First-principles data

tetragonal Pd6HfCa [P4/mmm, tetragonal], Ca-site Ba, 1 in 4; r²SCAN; energy of substitution 1.00 eV
Cu2TlInS4 [I-4], Si substituting for Tl, 1 in 4; MACE-MPA-0 (machine-learned potential); energy of substitution -0.42 eV
MnSn2 [I4/mcm], Lu substituting for Sn, 1 in 16; mBEEF (remark: doubtful: it includes the strain energy of another functional's geometry); energy of substitution -1.00 eV
tetragonal Al2CuNb [P4/mmm, tetragonal], Cu-site Zn, 1 in 8; r²SCAN; energy of substitution -0.06 eV